Computed values

PBE0-D3(BJ)/SMD//B3LYP-D4 predicts that the aqueous cleavage of the Sc-O bond of ScCl2(H2O)-OSc(OH)2(H2O) (a cluster model of Sc2O3) by F⁻ (3 further explicit waters, etchant at 1 mol/L, a path on which the metal first binds the new group) (remark: this method missed its lab check; includes the metal's uptake of water; the metal may hold too few waters; forms with a further bridge, which can be much lower, were left out) has a relative Gibbs energy of the pre-reactive complex (25 °C, separated reactants as zero) of -68.4 kJ/mol, a ΔG of TS1 for Sc-F bond formation at 25 °C with respect to the separate reactants of -27.7 kJ/mol, a ΔG of the intermediate vs. separated reactants (bond intact, new ligand other than H2O on the metal, 25 °C) of -94.9 kJ/mol, a ΔG_TS2 (Sc-O breaking + H transfer, T = 25 °C, relative to the free reactants) of -51.1 kJ/mol and a product-complex free energy at 25 °C, referenced to the free reactants of -73.6 kJ/mol.